[LDA] Ca2AuCuP2 [P-6m2], Mn_Au, 1 in 4: mean density of states in a window of roughly ±0.4 eV centred on EF = 0.279 states/eV per atom, spin polarisation near the Fermi level = -34.18 %, total spin moment ms of the cell = 3.281 Bohr magnetons, maximum atom-resolved spin moment = 2.578 Bohr magnetons
[LDA] Ge6Si5C [Pm], Al substituting for Si (site 2 of 5), 1 in 10 (remark: doubtful: it includes the strain energy of another functional's geometry): substitution energy = 0.8 eV
[r2SCAN] TaCo2Al5 [I4/mmm], v_Ta^×, 40-atom cell: mean outward NN displacement Δr around the defect = -0.015 Å, maximum change in position of a host atom = 0.051 Å
[r²SCAN+SOC] hexagonal zirconium(II) oxide, Ru_Zr (6-fold site), 1 in 18: mean density of states in a window of roughly ±0.4 eV centred on EF = 0.205 states/eV per atom
[PBEsol] MnIr2Co [I-4m2], (100) surface, 5.5 Å film (remark: doubtful): mean density of states in a window of roughly ±0.2 eV centred on EF = 1.360 states/eV per atom, spin polarisation near the Fermi level = -1.72 %, maximum atom-resolved spin moment = 3.385 Bohr magnetons
[OFR2] ZrTi3Nb3, thin film exposing the (001) face, about 15 Å thick (on the ordered crystal's own axes), with Hf for the outermost Zr: mean density of states in a window of roughly ±0.2 eV centred on EF = 1.513 states/eV per atom
[r2SCAN] Cu4MnTeSe3 [Cm]: mean density of states in a window of roughly ±0.4 eV centred on EF = 0.471 states/eV per atom, spin polarisation near the Fermi level = 34.48 %, maximum atom-resolved spin moment = 3.912 Bohr magnetons, mixing energy relative to Cu4MnSe4 and Cu4MnTe4 in the I-42m structure = 4.380 meV per atom
[LDA] In2Sn (100) [C2/m], 10.0 Å film: work function Φ = 4.1 eV
[SG4] Ba2PtSi (010) [Amm2], 10.1 Å film (remark: doubtful: it includes the strain energy of another functional's geometry): surface energy = 0.7 J m-2
[rMS-RPBEl] Pd7B3 [P6_3mc], B_i^×, 40-atom cell, Pd-rich (remark: doubtful: it includes the strain energy of another functional's geometry): ΔEf = 2.0 eV
[r2SCAN] Mg2PtAl (0001) [P6_3/mmc], 12.9 Å film (remark: doubtful): work function Φ = 3.0 eV
[PET-OMat-S (machine-learned potential)] HfMn2Pt9 [P4/mmm]: formation enthalpy = -0.6 eV/atom
[PBEsol] Ba5CaMg4 [P4/mmm], (101) surface, 12.6 Å film: surface energy = 0.5 J m-2
[PET-MAD-S 1.6+D3(BJ) (machine-learned potential)] FrKCl2 (11-20) [R-3m], 11.7 Å film: surface energy = 0.3 J m-2
[LDA] Ag3CuIn [Pnma], (100) surface, 10.5 Å film: mean density of states in a window of roughly ±0.2 eV centred on EF = 0.313 states/eV per atom
[LDA] Cs2IrClBr5 (100) [I4mm], 14.7 Å film (remark: doubtful: it includes the strain energy of another functional's geometry): surface energy = 0.2 J m-2